Simulation summary

Formula; Case; Method; Remark; ⁶⁷Zn NMR quadrupolar coupling parameter C_Q [MHz]; Quadrupolar asymmetry parameter ηQ
amorphous Ga-Zn oxide (Ga:Zn = 1:5); "Zn atom (bonded to 4 O; 3.65 Å from the defect) at an O vacancy holding two H (charge 0; as two H on metals; the missing O was bonded to 1 Ga and 3 Zn; nearest metals Ga at 1.8 Å, Zn at 2.0 Å, Zn at 2.7 Å, Zn at 2.8 Å and Zn at 3.1 Å)"; r2SCAN meta-GGA; "such values missed their lab check; a learned potential made the glass; the sign means little, as η is near 1"; 16.8; 0.95